Crystal  Space group  System  Theory  Remark  Result
HfO2(001) (monoclinic, clean surface)  -  surface Hf atom (bonded to 6 O, and to Cl of the adsorbate; 1.2 Å below the adsorbate-free surface's top heavy atom) beside reacted SiCl4 (split into Cl3Si (on Hf and O) and Cl (on Hf)), surface coverage 0.95 nm⁻²  HSE06 ΔSCF on r²SCAN+rVV10 geometries  its lab check passed, but had no case like this; the surface is metastable, as it has a lower form; includes a rearrangement of the slab; its calibration, in a metal, may not carry over; other products may be lower; less sure for a transition metal in a compound  Hf 4f7/2 core-level binding energy (CLBE, from the surface's pre-adsorption vacuum level, aligned to one measured peak) 22.53 eV
(111) face of bare nickel  -  ordered monolayer of the carboxylic acid C5H10O2 (R-COOH → RCOO* + ½ H2, R = butyl), 3.85 molecules/nm², 1 per cell  rev-vdW-DF2  not checked against measurements  grafting energy per molecule from the vapour onto the ungrafted surface (favourable when negative) -1.14 eV; reaction energy per unit area relative to the uncoated surface and gas-phase molecules (negative = favorable) -4.4 eV/nm²; WF of the uncoated surface 5.37 eV
a-In–Ga–Zn–O with cation ratio In:Ga:Zn = 2:3:1  -  O atom (neighbours Ga at 1.98 Å (which has 4 O), In at 2.16 Å (6 O), In at 2.33 Å (5 O), In at 2.56 Å (6 O); 2.78 Å from the defect) at interstitial H (charge -1; as H on metal; nearest metals Ga at 1.7 Å, In at 2.2 Å, Ga at 2.8 Å, Zn at 2.9 Å and In at 3.0 Å)  HSE06 ΔSCF on r²SCAN geometries  not checked against measurements; a learned potential made the glass; usually not the lowest form at this charge; includes a lasting rearrangement of the glass; without the cell's charged background, about 0.2 eV higher per unit of positive charge  O 1s XPS binding energy shift vs. the mean over O atoms in the defect-free film -0.37 eV
Pt2Al3  P-3m1  isolated [0001] nanowire with a diameter of 1.25 nm, made, 40 atoms/cell, cell formula Al24Pt16  PBEsol + non-self-consistent spin-orbit coupling on rescaled r²SCAN geometries  -  density of states at the Fermi level 0.514 states/(eV atom)
2H-MoTe2  -  Al_{i} defect  DD-RSH-CAM  a lower state may be missing; may be too deep; this method missed its lab check on levels  E_ZPL (electron capture, initial charge 0) 0.72 eV; lattice relaxation energy for electron capture by the 0 charge state 0.04 eV; photoluminescence peak energy for radiative recombination of a conduction-band electron with the defect in charge state 0 0.68 eV; PL band width W(300 K) for electron capture by the 0 state 0.11 eV
GaN  -  Li_{Ga}–Zn_{Ga}, total magnetic moment 2 μB for q = +1 and 1 μB for q = 0  DD-r²SCAN + one-dimensional multiphonon theory with HSE06 coupling  the carrier changes its orbital on the way; from an extrapolated curve; such values missed their lab check badly, and real capture can be far faster  hole capture cross section by direct multiphonon emission at room temperature for the defect in charge state 0 9.6e-16 cm²
InP (110) surface, otherwise clean  -  reaction Cl* + H* → HCl(g) (recombinative desorption) at two bonded surface atoms (In-Cl and P-H), 1.47 nm² supercell  rev-vdW-DF2//r²SCAN+rVV10  not checked against measurements  reaction energy ΔEr to the isolated products 1.36 eV; energy of reaction to the adsorbed products (desorption not included) 1.08 eV; desorption energy of the volatile product 0.28 eV
Si-terminated RhSi(011) (MnP structure type) with Pd in place of one Si atom in the top plane  -  b < a < c setting  r²SCAN+rVV10 on rescaled rev-vdW-DF2 geometries  the same calculation in rev-vdW-DF2 missed its lab check on pure metals  Pd_Si defect formation energy with chemical potentials from solid Pd and solid Si 1.95 eV; seg. energy (ref. like site at depth 4.2 Å, negative favors this site) -1.27 eV
polar orthorhombic ZrO2 (space group Pca2_1) with 6.25% of the cations replaced by Al and 3.12% of the anions replaced by H  -  stress-free boundary conditions, one quasirandom Zr30Al2O62H2 simulation cell, whole-cell polarization switching that swaps polar and spacer layers  r²SCAN+rVV10  -  transition-state cell volume normalized per cation site 33.68 Å3; theoretical band gap (at the transition state) 4.35 eV
a-In–Ga–Zn–O with cation ratio In:Ga:Zn = 1:4:1  -  O atom (neighbours Ga at 1.84 Å (which has 4 O), Ga at 1.87 Å (4 O), Ga at 2.04 Å (6 O)), defect-free, melt-quenched sample 3  r²SCAN ΔSCF  not checked against measurements; a learned potential made the glass  O 1s XPS binding energy shift vs. the mean over O atoms in the defect-free film -0.02 eV
cubic diamond (C)  -  Mg_{C}–H_{i}, total magnetic moment 1 μB for q = 0 and 0 μB for q = -1  DD-r²SCAN  -  mass-weighted atomic displacement between the relaxed 0 and -1 charge states 0.55 amu^½ Å; largest shift in atomic position between the relaxed 0 and -1 charge states 0.22 Å
additional molybdenum atom in the amorphous Y2O3 matrix  -  q = +3, mean over supercells  r²SCAN  a learned potential made the glass  Bader charge of Mo in the initial-state minimum before the hop 1.81 e; net spin moment at the start of migration 3 μ_B; minimum Mo–neighbour separation at the beginning of the migration path 2.09 Å; elastic strain energy of the glass network at the start of migration 3.19 eV